bare monoclinic HfO2(001), surface O atom (bonded to 2 Hf, and to Al of the adsorbate; level with the adsorbate-free surface's top heavy atom) beside intact adsorbed AlEt3, coverage 0.95 per nm² | HSE06 ΔSCF on r2SCAN+rVV10 geometries (remark: its lab check passed, but had no case like this; the surface is metastable, as it has a lower form; at best metastable, as a reacted form is lower) | core-level O 1s binding energy (from the vacuum level of the adsorbate-free surface, calibrated to one measured line): 535.93 eV | core-level O 1s binding-energy shift (relative to the substrate's own line): -0.12 eV
(101) face of alpha-cristobalite SiO2 carrying 4.9 hydroxyls per square nanometre as single silanols, surface O atom (bonded to H and Si, and to Sc of the adsorbate; level with the adsorbate-free surface's top heavy atom) beside the adsorbed product of the step O-Sc(C5H5)2* + O3 → O-Sc(C5H5)(C5H5O3)* (earlier: ScCp3 binds at O-H and loses Cp as CpH), surface coverage 0.61 nm⁻² | PBEsol ΔSCF on r2SCAN+rVV10 geometries (remark: its lab check passed, but had no case like this; the product may have lower forms) | core-level O 1s binding energy (from the vacuum level of the adsorbate-free surface, calibrated to one measured line): 539.52 eV | core-level O 1s binding-energy shift (relative to the substrate's own line): 1.58 eV